Calculated properties

With r²SCAN+D3(BJ), we obtain for the monoclinic Mg2GaAl2(001) surface (space group P2/m, No. 10) (13.8 Å thin film) (remark: doubtful: it includes the strain energy of another functional's geometry) a surface energy of 1.2 J/m2.
Calculations on the (010) surface of MnFe2Co8Ni (space group Cmm2) (10.5 Å film) with HSE12 yield a vacuum work function of 3.9 eV.
With HSE, we obtain for a substitutional titanium impurity at the indium site in rhombohedral TlCu2InCl6 (space group R-3, No. 148) (1 of 4 replaced) a theoretical occupied-unoccupied gap of 2.447 eV, a net spin magnetic moment per cell of 1 μ_B and a largest local magnetic moment (spin contribution) of 0.906 μ_B.
Calculations on a neutral vacant magnesium site in tetragonal MgPd2Ga (space group P4/mmm, No. 123) (32-atom supercell, elemental reference states) with GGA-PBEsol yield an E_f of 1.9 eV.